MACE-MPA-0 (machine-learned potential) gives tetragonal Sr3ReO6 (space group No. 87) a Γ-point frequency of the computational cell's topmost phonon branch of 751.5 1/cm.